Simulation summary

C7H7N5O3 [P-1, no. 2] was studied in r2SCAN+rVV10, where its hole mass (at 9° from a) equals 4.6 m_e, its hole mass (at 10° from [01−1]) equals 6.8 m_e and its hole mass (at 11° from [111]) equals 35 m_e. Within r2SCAN meta-GGA, BiLaO2Cl2 [P4mm, no. 99] is found to have a hole mass (in the ab plane) of 1.3 m_e and a hole mass (along c) of 22 m_e. Within r2SCAN+rVV10, SnNa2Br6 [P-31m, no. 162] is found to have a hole mass (in the ab plane) of 8.1 m_e and a hole mass (along c) of 1.0 m_e. InF3 [Pnma, no. 62] was studied in r2SCAN meta-GGA, where its hole mass (along b) equals 1.8 m_e and its hole mass (along c) equals 26 m_e. Eu(SH)Br [P63mc] was studied in r2SCAN+rVV10, where its hole mass (in the ab plane) equals 28 m_e. Within r2SCAN meta-GGA, BaCa2Zr2O7 [Imm2] is found to have a hole mass (along c) of 1.2 m_e and a hole mass (along a) of 1.3 m_e. CrSc3Na3O8 [R-3m, no. 166] was studied in r2SCAN+U, where its hole mass (in the ab plane) equals 4.0 m_e. Ba2PuO6H [P1, no. 1] was studied in r2SCAN meta-GGA, where its hole mass (at 14° from [1−10]) equals 2.7 m_e, its hole mass (at 13° from [110]) equals 8.2 m_e and its hole mass (at 10° from the normal to the ab plane) equals 23 m_e. Within r2SCAN meta-GGA, delafossite AgYbO2 is found to have a hole mass (in the ab plane) of 1.9 m_e and a hole mass (along c) of 7.5 m_e. Within r2SCAN+rVV10, C12H19NOZn [P-1] is found to have a hole mass (at 9° from [1−1−1]) of 2.5 m_e, a hole mass (at 20° from [110]) of 8.9 m_e and a hole mass (at 24° from [101]) of 19 m_e. Within r2SCAN meta-GGA, NiY6Si2S14 [P3, no. 143] is found to have a hole mass (in the ab plane) of 3.8 m_e and a hole mass (along c) of 6.7 m_e. ordered Na0.5Li0.5F [R-3m, no. 166] was studied in r2SCAN meta-GGA, where its hole mass (in the ab plane) equals 6.5 m_e and its hole mass (along c) equals 6.0 m_e. Within r2SCAN+rVV10, C20H15NO [P-1, no. 2] is found to have a hole mass (at 12° from [1−1−1]) of 8.0 m_e and a hole mass (at 17° from a) of 15 m_e. Within r2SCAN meta-GGA, CaMgP2O7 [P-1] is found to have a hole mass (at 15° from [1−11]) of 4.6 m_e, a hole mass (at 18° from [011]) of 17 m_e and a hole mass (at 14° from [11−1]) of 31 m_e. C9H10NO12Tb [P-1] was studied in r2SCAN+rVV10, where its hole mass (at 19° from c) equals 34 m_e. TlBa2MnCl8 [P-1] was studied in r2SCAN+U+rVV10, where its hole mass (at 3° from [110]) equals 0.63 m_e, its hole mass (at 8° from [1−10]) equals 16 m_e and its hole mass (at 5° from the normal to the ab plane) equals 49 m_e. Cu2BaF8 [C2, no. 5] was studied in r2SCAN meta-GGA, where its hole mass (at 2° from c) equals 6.2 m_e, its hole mass (along b) equals 7.6 m_e and its hole mass (at 2° from the normal to the bc plane) equals 16 m_e. Within r2SCAN+rVV10, Ag2CuSe2O6 [C2/m, no. 12] is found to have a hole mass (along b) of 2.4 m_e and a hole mass (at 18° from a) of 37 m_e. Within r2SCAN meta-GGA, AgCu4F7 [Imm2] is found to have a hole mass (along a) of 3.8 m_e, a hole mass (along c) of 6.1 m_e and a hole mass (along b) of 20 m_e. ordered W0.75Mo0.25Te2 [P-6m2, no. 187] was studied in r2SCAN+rVV10, where its hole mass (in the ab plane) equals 0.64 m_e and its hole mass (along c) equals 4.6 m_e. Within r2SCAN meta-GGA, Rb2ZrP2O8 [P-3, no. 147] is found to have a hole mass (in the ab plane) of 11 m_e and a hole mass (along c) of 27 m_e. Within r2SCAN meta-GGA, GaSO4F [C2/c, no. 15] is found to have a hole mass (at 10° from [10−1]) of 1.4 m_e, a hole mass (along b) of 3.6 m_e and a hole mass (at 9° from [101]) of 5.5 m_e. Within r2SCAN+rVV10, NaInSnSe4 [I-4] is found to have a hole mass (in the ab plane) of 2.3 m_e and a hole mass (along c) of 1.4 m_e. Within r2SCAN meta-GGA, KAuI4O12 [C2, no. 5] is found to have a hole mass (normal to the bc plane) of 10 m_e, a hole mass (along c) of 13 m_e and a hole mass (along b) of 15 m_e. ordered NBr0.5Cl0.5 [C2/c, no. 15] was studied in r2SCAN+rVV10, where its hole mass (at 22° from [101]) equals 0.92 m_e and its hole mass (at 8° from [10−1]) equals 1.7 m_e. BiMgSrH [P4/nmm, no. 129] was studied in r2SCAN meta-GGA, where its hole mass (in the ab plane) equals 0.94 m_e and its hole mass (along c) equals 0.18 m_e. PuKBr6 [R-3, no. 148] was studied in r2SCAN+rVV10, where its hole mass (in the ab plane) equals 8.4 m_e and its hole mass (along c) equals 11 m_e. Within r2SCAN+rVV10, IrGdCl6 [C2, no. 5] is found to have a hole mass (at 12° from c) of 1.6 m_e, a hole mass (at 12° from the normal to the bc plane) of 2.5 m_e and a hole mass (along b) of 14 m_e. AlCdBr4 [P-1, no. 2] was studied in r2SCAN+rVV10, where its hole mass (at 18° from [01−1]) equals 2.9 m_e, its hole mass (at 24° from [1−1−1]) equals 5.7 m_e and its hole mass (at 20° from [101]) equals 9.3 m_e. Cd(H2PO3)2·H2O [P-1] was studied in r2SCAN+rVV10, where its hole mass (at 22° from [1−10]) equals 3.0 m_e, its hole mass (at 18° from [101]) equals 3.5 m_e and its hole mass (at 14° from [110]) equals 12 m_e. Within r2SCAN+rVV10, C13H15NO2 [P-1, no. 2] is found to have a hole mass (at 21° from b) of 9.8 m_e and a hole mass (at 3° from [1−11]) of 25 m_e. CaAgSe2O6 [C2/c, no. 15] was studied in r2SCAN meta-GGA, where its hole mass (along b) equals 33 m_e.